Simulation summary

nitratine (NaNO₃) (R3̄c, No. 167), at 8 GPa
functional: PBEsol
volume change: -16.45 %